| crystal | space group | method | remark | result |
|---|---|---|---|---|
| AlNbO₄ | P2/c | HSE06 hybrid DFT | - | calculated direct band gap 4.90 eV; calculated band gap including spin-orbit coupling 4.75 eV |
| Ca4Sb2Te | I-42d | HSE06 hybrid DFT | - | calculated direct band gap 2.10 eV; calculated band gap including spin-orbit coupling 1.68 eV; ρ_calc 4.13 g/cm³; decomposition energy ΔEd (compound minus competing phases) -16 meV per atom |
| KTbTe₃Zn | Cmcm | HSE06 hybrid DFT | 4f levels left out | calculated direct band gap 2.08 eV |
| Ba₃C₃CoN₃ | P6₃/m | HSE06 hybrid DFT | - | calculated direct band gap 1.75 eV; calculated band gap including spin-orbit coupling 1.18 eV |